r2SCAN gives a two-dimensional (2D) nanosheet of Y3I2Cl (remark: doubtful: the cell and its end members may not have kept one structure) an alloy formation energy referenced to the corresponding YCl and YI sheets of -9.073 meV atom⁻¹. r2SCAN gives a sheet of Y6I5Cl (remark: doubtful: the cell and its end members may not have kept one structure) an alloy formation energy referenced to the corresponding YCl and YI sheets of -1.616 meV atom⁻¹.